Simulation summary

We ran SevenNet-l3i5 (machine-learned potential) on In₅AlP₄As₂ [P3m1] and found that its lowest optical phonon at the zone centre (negative if imaginary) is 32.41 cm⁻¹.
We ran MACE-MPA-0 (machine-learned potential) on CoAgNi₄Al₈ [P2/m] and found that its lowest optical phonon at the zone centre (negative if imaginary) is 109.5 cm⁻¹.
When La2Rh4GaAl3 [P-4m2] is calculated with HSE, the lowest optical phonon at the zone centre (negative if imaginary) is 51.65 cm⁻¹.
We ran GGA-PBEsol on RbTl₂TaSe₄ [I-42m] and found that its lowest optical phonon at the zone centre (negative if imaginary) is 22.58 cm⁻¹.